DFT results

Task: estimate the r2SCAN result for an In atom (neighbours O at 2.05, 2.21 and 2.24 Å; H at 1.85 Å; nearest metal Ga at 3.03 Å; 1.69 Å from the defect) at an O vacancy with one H 2.2 Å away (charge 0; as H on metal; the missing O was bonded to 2 In and 1 Ga; the metals nearest to the vacant site are In at 1.7 Å, Ga at 1.9 Å, In at 2.9 Å, Zn at 3.2 Å and In at 3.4 Å) in amorphous In-Ga-Zn-O (In:Ga:Zn = 3:1:1) (remark: not checked against measurements; a learned potential made the glass; it may ionize in a larger cell; this method's Ga and In couplings were 30 to 70% too small in two measured radicals; the isotropic part lacks core polarization; this form is never the stable one in HSE06).
Answer: A_iso(¹¹⁵In) 1090 MHz, ¹¹⁵In hyperfine coupling tensor principal component (smallest in magnitude) 1037 MHz, A_mid(¹¹⁵In) (hyperfine principal value of intermediate magnitude) 1047 MHz and ¹¹⁵In hyperfine coupling tensor principal component (largest in magnitude) 1185 MHz

Q: What does r2SCAN give for an In atom (neighbours O at 2.02, 2.06, 2.14, 2.15 and 2.25 Å; nearest metal In at 3.26 Å; 4.81 Å from the defect) at an O vacancy with one H 3.5 Å away (charge 0; as H on metal; the missing O was bonded to 1 In, 1 Ga and 2 Zn; the metals nearest to the vacant site are In at 1.7 Å, In at 2.2 Å, In at 2.3 Å, Zn at 2.9 Å and Ga at 3.4 Å) in amorphous In-Ga-Zn-O (In:Ga:Zn = 4:2:3) (remark: not checked against measurements; a learned potential made the glass; this method's Ga and In couplings were 30 to 70% too small in two measured radicals; the isotropic part lacks core polarization; this form is never the stable one in HSE06)?
A: The A_iso(¹¹⁵In) is 81.2 MHz, the ¹¹⁵In hyperfine coupling tensor principal component (smallest in magnitude) is 78.9 MHz, the A_mid(¹¹⁵In) (hyperfine principal value of intermediate magnitude) is 79.2 MHz and the ¹¹⁵In hyperfine coupling tensor principal component (largest in magnitude) is 85.6 MHz.

Q: What does r2SCAN give for an In atom (neighbours O at 2.14, 2.14, 2.16, 2.21, 2.22 and 2.25 Å; nearest metal In at 2.99 Å; 2.77 Å from the defect) at an O vacancy with one H 3.9 Å away (charge 0; as H on metal; the missing O was bonded to 1 In and 2 Ga; the metals nearest to the vacant site are Ga at 1.4 Å, In at 2.2 Å, In at 2.5 Å, In at 2.6 Å and In at 3.6 Å) in amorphous In-Ga-O with In:Ga = 3:1 (remark: not checked against measurements; a learned potential made the glass; this method's Ga and In couplings were 30 to 70% too small in two measured radicals; the isotropic part lacks core polarization; this form is never the stable one in HSE06)?
A: The A_iso(¹¹⁵In) is 52.6 MHz, the ¹¹⁵In hyperfine coupling tensor principal component (smallest in magnitude) is 49.6 MHz, the A_mid(¹¹⁵In) (hyperfine principal value of intermediate magnitude) is 50.2 MHz and the ¹¹⁵In hyperfine coupling tensor principal component (largest in magnitude) is 58.2 MHz.

Task: estimate the HSE06 on r2SCAN geometries result for an In atom (neighbours O at 2.10, 2.13, 2.16, 2.17 and 2.47 Å; nearest metal Ga at 2.96 Å; 2.15 Å from the defect) with the most spin in its sphere at an O vacancy with one H 2.9 Å away (charge 0; as H on metal; the missing O was bonded to 3 In and 1 Ga; the metals nearest to the vacant site are In at 1.8 Å, In at 2.2 Å, Ga at 2.2 Å, In at 3.4 Å and In at 3.6 Å) in a-InGaZnO4 (remark: not checked against measurements; a learned potential made the glass; it may ionize in a larger cell; this method's Ga and In couplings were 30 to 70% too small in two measured radicals; the isotropic part lacks core polarization; this form is never the stable one in HSE06).
Answer: A_iso(¹¹⁵In) 1970 MHz, ¹¹⁵In hyperfine coupling tensor principal component (smallest in magnitude) 1914 MHz, A_mid(¹¹⁵In) (hyperfine principal value of intermediate magnitude) 1919 MHz and ¹¹⁵In hyperfine coupling tensor principal component (largest in magnitude) 2078 MHz

Q: What does HSE06 on r2SCAN geometries give for an In atom (neighbours O at 1.99, 2.09, 2.13, 2.32 and 2.36 Å; nearest metal Zn at 3.10 Å; 4.96 Å from the defect) at an O vacancy with one H 2.3 Å away (charge 0; as H on metal; the missing O was bonded to 2 Ga and 1 Zn; the metals nearest to the vacant site are Ga at 1.6 Å, Zn at 2.6 Å, Ga at 2.9 Å, Zn at 3.4 Å and Ga at 3.4 Å) in amorphous In-Ga-Zn-O (In:Ga:Zn = 2:3:1) (remark: not checked against measurements; a learned potential made the glass; this method's Ga and In couplings were 30 to 70% too small in two measured radicals; the isotropic part lacks core polarization; this form is never the stable one in HSE06)?
A: The A_iso(¹¹⁵In) is 19.4 MHz, the ¹¹⁵In hyperfine coupling tensor principal component (smallest in magnitude) is 19.1 MHz, the A_mid(¹¹⁵In) (hyperfine principal value of intermediate magnitude) is 19.3 MHz and the ¹¹⁵In hyperfine coupling tensor principal component (largest in magnitude) is 19.7 MHz.

Task: estimate the r2SCAN result for an In atom (neighbours O at 2.07, 2.08, 2.13, 2.14 and 2.18 Å; nearest metal Zn at 2.82 Å; 5.03 Å from the defect) at an O vacancy holding one H (charge 0; as H on metal; the missing O was bonded to 2 In and 1 Zn; nearest metals Zn at 2.0 Å, In at 2.1 Å, In at 2.6 Å, Zn at 2.8 Å and Zn at 3.0 Å) in amorphous In-Zn-O with In:Zn = 1:5 (remark: not checked against measurements; a learned potential made the glass; it may ionize in a larger cell; this method's Ga and In couplings were 30 to 70% too small in two measured radicals; the isotropic part lacks core polarization; this form is never the stable one in HSE06).
Answer: A_iso(¹¹⁵In) 99.0 MHz, ¹¹⁵In hyperfine coupling tensor principal component (smallest in magnitude) 95.0 MHz, A_mid(¹¹⁵In) (hyperfine principal value of intermediate magnitude) 96.0 MHz and ¹¹⁵In hyperfine coupling tensor principal component (largest in magnitude) 105 MHz